First-principles data

formula; system; theory; remark; transition level above valence band of Si (+1/0) [eV]
near-interface O vacancy in SiO2/Si(110); 3.5 Å into the amorphous SiO2 from interface 1, at a site bonded to 2 Si; HISS; "one site in one model; one charge is only metastable; the same calculation in HSE06 missed its lab check"; -1.57